cubic silicon in Fd-3m, no. 227, decohesion at a (111) layer of lead atoms substituting for silicon, 1.95 Pb atoms/nm² (1 per 4 primitive surface cells), charge-neutral supercell, cleaved between atomic layers 2.36 Å apart
functional: HSE06 on r2SCAN geometries
remark: not checked against measurements; may depend on the slab's thickness; less certain, as the guest may lift the face's reconstruction
segregation energy per Pb atom from the bulk to the relaxed fracture surface (negative for an embrittler): -1.49 eV
relaxed (W_sep − W_sep,pure)/W_sep,pure: -15.2 %
ideal work of separation to form two relaxed surfaces: 2.59 J m⁻²